Simulation summary

formula; symmetry; case; theory; remark; result; expt.
Cs2MoOF5; I4mm; -3.6% biaxial strain in the (001) plane, other dimensions held; DFT-PBEsol; -; "maximum spin magnetic moment on a single atom 0.503 μB; E(ε) − E(0) 6.517 meV atom⁻¹; direction-averaged in-plane stress σip (positive for tension) -1.536 GPa"; -
Cs2KCuF6; Fm-3m; -2.4% biaxial strain in the (111) plane; PBEsol+D3(BJ); -; maximum spin magnetic moment on a single atom 1.127 μB; -
rhombohedral CuCd2MgO4; R3m; -; DFT-HSE06; -; maximum spin magnetic moment on a single atom 0.746 μB; -
NiSiO3; R-3; -2.25% uniaxial strain along [0001]; SCAN; -; maximum spin magnetic moment on a single atom 1.683 μB; -
cubic MnVCs2F6; Fm-3m; in the Rb2VMnF6 lattice; DFT-PBEsol; -; maximum spin magnetic moment on a single atom 4.357 μB; -
rhombohedral PtMnBr6; R-3; -; DFT-r2SCAN; doubtful: two programs disagree under PBEsol; maximum spin magnetic moment on a single atom 4.504 μB; -
La6IrO12; R-3; +2.4% uniaxial strain along [0001], other dimensions held; DFT-HSE06; -; "maximum spin magnetic moment on a single atom 1.500 μB; E(ε) − E(0) 5.338 meV atom⁻¹; σ_uniaxial (tensile > 0) 4.242 GPa"; -
MgVO3; Cmcm; +0.8% biaxial strain in the (100) plane; revTPSS; -; maximum spin magnetic moment on a single atom 0.977 μB; -
trigonal Mn2HgCd3Te6; P3m1; -; DFT (LDA); not the ground state; maximum spin magnetic moment on a single atom 4.594 μB; -
orthorhombic Mn2Fr2BrCl5; Amm2; -; PBEsol+SOC; not the ground state; "maximum spin magnetic moment on a single atom 4.420 μB; maximum magnitude of the site-projected orbital moment 0.003 μB"; -
Mg2Mn2SeTe3; P-4m2; on the lattice of Mg2Zn2SeTe3; DFT-HSE06; -; maximum spin magnetic moment on a single atom 4.580 μB; -
Ca2FeO3; P-3m1; -; DFT (LDA); -; maximum spin magnetic moment on a single atom 3.675 μB; -
tetragonal Zn2BeMnO4; I-42m; -; AM05; -; maximum spin magnetic moment on a single atom 3.870 μB; -
cubic Co4IrMn; F-43m; -; DFT-HSE06; -; maximum spin magnetic moment on a single atom 4.081 μB; -
tetragonal TaCrSr2O6; I4/m; -; DFT-r2SCAN; not the ground state; maximum spin magnetic moment on a single atom 2.504 μB; -
monoclinic CoCaS2O8; C2/m; -; AM05; -; maximum spin magnetic moment on a single atom 2.502 μB; -
rhombohedral TiZrNi2O6; R3; -; mBJ; -; maximum spin magnetic moment on a single atom 1.797 μB; -
rhombohedral FeRbF6; R-3m; in the RbRuF6 lattice; RS-DDH; -; maximum spin magnetic moment on a single atom 2.815 μB; -
tetragonal VGeO4; I-4; uniaxially strained by -2% along [001]; MS-PBEl; -; maximum spin magnetic moment on a single atom 0.948 μB; -
orthorhombic FeKCsGeTe4; I222; -; DFT (LDA); -; maximum spin magnetic moment on a single atom 2.978 μB; -
MnTe; Cmc21; +2.4% biaxial strain in the (100) plane, other dimensions held; DD-RSH-CAM; -; maximum spin magnetic moment on a single atom 4.675 μB; unstrained MnTe (NiAs type, P63/mmc): ordered moment 5 μB (for Mn)
monoclinic V2MgI6; C2/m; -; DFT (LDA); -; maximum spin magnetic moment on a single atom 2.603 μB; -
orthorhombic AuCo2Zr2; Immm; -; r2SCAN+SOC; -; "maximum spin magnetic moment on a single atom 0.929 μB; maximum magnitude of the site-projected orbital moment 0.045 μB"; -
tetragonal CrSc2N3; I4/mmm; in the Sc2TiN3 lattice; DFT-HSE06; -; maximum spin magnetic moment on a single atom 2.659 μB; -